Simulation summary

[HSE06] CdIrNiPb in F-43m: density of states within about 0.2 eV of the Fermi level = 0.508 states/eV per atom, mean Fermi velocity = 6.673 10⁵ m/s
[r²SCAN] Cu2HgSiSeS3 in Cm: mean distance from S to its 4 nearest neighbours = 2.335 Å, mean distance from Se to its 4 nearest neighbours = 2.452 Å
[HSEsol] Ag3Cu2 in Fmmm: volume = 14.8 Å³/atom
[LDA] MgZn3S2Te2 in R3m: volume = 23.9 Å³/atom
[PET-OMat-S (machine-learned potential)] Sc3FeO in Pm-3m (remark: without LO-TO splitting): top optical phonon = 434 cm-1
[r2SCAN+SOC] In5PSb4 in R3m: energy of formation = -0.23 eV/atom
[evGW@r2SCAN] Sr2Hf3O8 in C2/m, at 1.5 GPa: calculated smallest direct gap = 7.311 eV
[HSE06] NiInCu2 in I-4m2: energy of formation = -0.06 eV/atom
[PET-MAD-S 1.6 (machine-learned potential)] ZrZnIn in P6_3/mmc: volume = 19.4 Å³/atom
[GGA-PBEsol] La3AuS6 in P-1, -1.2% biaxial strain in the (001) plane: calculated band gap = 0.86 eV
[optB88-vdW] In5AlSb6 in Pmm2 (remark: doubtful: it includes the strain energy of another functional's geometry): energy of formation = -0.12 eV/atom
[LDA] HfTaN in P3m1: density of states within about 0.2 eV of the Fermi level = 0.229 states/eV per atom, mean Fermi velocity = 4.497 10⁵ m/s
[HSE06] Re4S4Te3Se in R3m, +0.5% (0001) biaxial strain: calculated band gap = 0.50 eV
[r²SCAN] Cs2GeClBr5 in I4mm (remark: without LO-TO splitting): top optical phonon = 271 cm-1
[PET-OMat-S (machine-learned potential)] CrHfWN3 in P3m1, keeping the CrTiWN3 lattice (remark: without LO-TO splitting): top optical phonon = 678 cm-1
[HSE06+BSE] Tl2ZrF6 in P-3m1, +3% (0001) biaxial strain: binding energy of the lowest direct exciton = 0.858 eV, energy of the lowest bright exciton = 5.452 eV, refractive index at 589 nm with excitons = 1.901
[HSE06] RbKLaYO4 in P2/m: energy of formation = -2.73 eV/atom
[GGA-PBEsol] YGa2AlN4 in I-4, keeping the ScGa2AlN4 lattice (remark: without LO-TO splitting): top optical phonon = 695 cm-1
[r²SCAN] Pb2SnSTe2 in P3m1, at 6 GPa (remark: without LO-TO splitting): top optical phonon = 201 cm-1
[vdW-DF-C09] SrAu in R-3m: bulk modulus = 30 GPa
[HSE06] HfCoP in P-62m, on the lattice of NbCoP: density of states within about 0.2 eV of the Fermi level = 0.357 states/eV per atom
[rSCAN] Ba2RuTlO6 in Fm-3m, keeping the Ba2RuAlO6 lattice: largest spin moment on one atom = 1.974 μB
[r²SCAN] MgCdAs4 in P222_1, 2/2 SL: mean distance from Mg to its 4 nearest neighbours = 2.677 Å
[OFR2] TlGeSbCl6 in P312: hole mass (harmonic mean over directions) = 0.688 m_e
[HSE06] Cs2NaGaI4 in P2/m: energy of formation = -1.31 eV/atom
[rev-vdW-DF2] Sr2HfS4 in Pbam (remark: doubtful: it includes the strain energy of another functional's geometry): energy of formation = -2.13 eV/atom
[r²SCAN] Li2MgSnSe2Te2 in C2: lowest optical phonon at the zone centre (negative if imaginary) = 56.06 cm⁻¹, mean electronic relative permittivity = 5.617, long-wavelength refractive index (mean over directions) = 2.370
[r²SCAN] Mg2SiGeAs4 in I-4: energy of formation = -0.40 eV/atom
[MS0] CsRb2At3 in P-3m1, +0.5% (0001) biaxial strain: energy relative to the unstrained cell = 0.078 meV/atom, mean in-plane stress, positive in tension = 0.052 GPa
[PET-OMat-S (machine-learned potential)] Al5P4As in R3m: volume = 21.4 Å³/atom
[GLLB-SC] B2PAs in P-4m2, +1.5% (100) biaxial strain: calculated band gap = 1.45 eV
[PET-OMAD-S (machine-learned potential)] NbMoSi4 in C2/m: shear modulus (Hill average) = 131.7 GPa, Young's modulus (Hill average) = 317.0 GPa, Poisson's ratio (Hill average) = 0.203, longitudinal speed of sound in a polycrystal = 7.664 km/s, transverse speed of sound in a polycrystal = 4.677 km/s, elastic Debye temperature = 640.4 K